[PET-OMat-S (machine-learned potential)] Bi1 In2 Pd2 (P3m1, No. 156): Voigt–Reuss–Hill shear modulus = 19.17 GPa, aggregate Young's modulus Y (VRH) = 53.08 GPa, second-order elastic constant C11 = 103.1 GPa, second-order elastic constant C12 = 66.28 GPa, second-order elastic constant C13 = 64.45 GPa, second-order elastic constant C33 = 93.08 GPa
[PBE+U] Ba4 Cr3 O12 Ti1 (Cmmm, No. 65): cell volume per atom = 12.7 Å3/atom
[DFT-PBE] NaLaO2 (R-3m): hole conductivity effective mass (directional harmonic mean) = 1.210 m0
[DFT-PBE] ordered In0.5Al0.5Sb (Pmm2, No. 25): ΔE_f = 0.07 eV/atom
[MACE-MPA-0 (machine-learned potential)] InAlPSb (R3m), at 3 GPa: bulk modulus K = 75 GPa
[SevenNet-0 (machine-learned potential)] C1 Ge1 Si1 Sn1 (Pmm2, No. 25) (remark: doubtful: it relaxed to a cell whose proportions differ from the given one's by over 8%): cell volume per atom = 17.9 Å3/atom
[DFT (LDA)] rock-salt NbC (Fm-3m): ΔE_f = -0.63 eV/atom [observed: formation enthalpy = -33.2 kcal/mol (298 K)]
[DFT-PBE] Ca1 I1 N1 Na2 (P4/mmm, No. 123) (remark: doubtful): Voigt–Reuss–Hill shear modulus = 23.66 GPa, aggregate Young's modulus Y (VRH) = 56.92 GPa, second-order elastic constant C11 = 48.72 GPa, second-order elastic constant C12 = 13.69 GPa, second-order elastic constant C13 = 18.35 GPa, second-order elastic constant C33 = 109.8 GPa